{"compound": "WMoO6", "space_group": "P4/mmm", "method": "PET-OMAD-S (machine-learned potential)", "V/N [Å³ per atom]": 13.7}
{"compound": "Cd₃Hg₂Te₆Zn", "space_group": "Cm", "method": "r2SCAN", "V/N [Å³ per atom]": 34.2}